formula & case & theory & remark & Al 2p3/2 BE shift from the substrate signal [eV] & initial-state contribution to the Al 2p3/2 core-level shift relative to the substrate peak [eV] & final-state term of ΔE_B(Al 2p3/2) relative to the substrate peak [eV] \\
\hline
F-terminated amorphous Al2O3 (7.2 F nm⁻²) & surface Al atom (bonded to 3 O and F, and to Cl of the adsorbate; 3.0 Å below the adsorbate-free surface's top heavy atom) beside reacted HfCl4 (split into Cl3Hf (on F and O) and Cl (on Al)), surface coverage 0.90 nm⁻² & r²SCAN ΔSCF on r²SCAN+rVV10 geometries & its lab check passed, but had no case like this; one small patch, and a learned potential made the glass; the surface is metastable, as it has a lower form; other products may be lower & -0.13 & -0.15 & 0.02 \\